r2SCAN meta-GGA gives YNi5Sb3 (space group #63) a bulk resistivity times mean free path along the axis where the product is largest of 30.0 ×10⁻¹⁶ Ω m². r2SCAN meta-GGA gives Sc4IrCu2Ga (space group R-3m) a bulk resistivity times mean free path along the axis where the product is largest of 15.8 ×10⁻¹⁶ Ω m². r2SCAN meta-GGA predicts that Mg2Rh3Zn (space group Cmmm) has a bulk resistivity times mean free path along the axis where the product is largest of 9.37 ×10⁻¹⁶ Ω m². r2SCAN meta-GGA predicts that Y2Mg2Cu (space group #72) has a bulk resistivity times mean free path along the axis where the product is largest of 28.4 ×10⁻¹⁶ Ω m². r2SCAN meta-GGA predicts that Ca2Pd5Ge2 (space group P4/mmm) has a bulk resistivity times mean free path along the axis where the product is largest of 15.2 ×10⁻¹⁶ Ω m². r2SCAN meta-GGA predicts that SrPd2SnSb (space group #129) has a bulk resistivity times mean free path along the axis where the product is largest of 17.7 ×10⁻¹⁶ Ω m². r2SCAN meta-GGA predicts that Sc2PtGe2 (space group #127) has a bulk resistivity times mean free path along the axis where the product is largest of 44.7 ×10⁻¹⁶ Ω m². r2SCAN meta-GGA gives Ta5Ga13 (space group #65) a bulk resistivity times mean free path along the axis where the product is largest of 46.9 ×10⁻¹⁶ Ω m². r2SCAN meta-GGA gives LaSn4 (space group #74) a bulk resistivity times mean free path along the axis where the product is largest of 21.7 ×10⁻¹⁶ Ω m². r2SCAN meta-GGA predicts that CoNi (space group P-6m2) has a bulk resistivity times mean free path along the axis where the product is largest of 6.76 ×10⁻¹⁶ Ω m² and a current spin polarization of 47 %. r2SCAN meta-GGA gives ScPt3In2 (space group #65) a bulk resistivity times mean free path along the axis where the product is largest of 55.7 ×10⁻¹⁶ Ω m². r2SCAN meta-GGA gives Sc6C2SeS3 (space group #12) a bulk resistivity times mean free path along the axis where the product is largest of 32.5 ×10⁻¹⁶ Ω m². r2SCAN meta-GGA predicts that YScCu2As4 (space group #99) has a bulk resistivity times mean free path along the axis where the product is largest of 194 ×10⁻¹⁶ Ω m². r2SCAN meta-GGA gives Sc4Sb2AsS (space group #10) a bulk resistivity times mean free path along the axis where the product is largest of 26.4 ×10⁻¹⁶ Ω m². r2SCAN meta-GGA predicts that BaScZn4 (space group #191) has a bulk resistivity times mean free path along the axis where the product is largest of 101 ×10⁻¹⁶ Ω m². r2SCAN meta-GGA predicts that Ca8In2Bi (space group #71) has a bulk resistivity times mean free path along the axis where the product is largest of 48.1 ×10⁻¹⁶ Ω m² and a current spin polarization of -3 %. r2SCAN meta-GGA predicts that Mg2HfTiRh4 (space group #123) has a bulk resistivity times mean free path along the axis where the product is largest of 40.1 ×10⁻¹⁶ Ω m². r2SCAN meta-GGA predicts that Ti4NbFe (space group C2/m) has a bulk resistivity times mean free path along the axis where the product is largest of 21.5 ×10⁻¹⁶ Ω m² and a current spin polarization of 20 %. r2SCAN meta-GGA predicts that MnNb3Se6 (space group #182) has a bulk resistivity times mean free path along the axis where the product is largest of 196 ×10⁻¹⁶ Ω m² and a current spin polarization of 38 %. r2SCAN meta-GGA gives CaPt4In6 (space group #187) a bulk resistivity times mean free path along the axis where the product is largest of 21.0 ×10⁻¹⁶ Ω m². r2SCAN meta-GGA gives CaSc4Al5 (space group #123) a bulk resistivity times mean free path along the axis where the product is largest of 60.4 ×10⁻¹⁶ Ω m². r2SCAN meta-GGA gives ZrNiZn2 (space group #63) a bulk resistivity times mean free path along the axis where the product is largest of 13.9 ×10⁻¹⁶ Ω m². r2SCAN meta-GGA gives ZrPd3Au2 (space group #65) a bulk resistivity times mean free path along the axis where the product is largest of 36.2 ×10⁻¹⁶ Ω m². r2SCAN meta-GGA predicts that Ag5SnSe6 (space group C2/m) has a bulk resistivity times mean free path along the axis where the product is largest of 32.8 ×10⁻¹⁶ Ω m².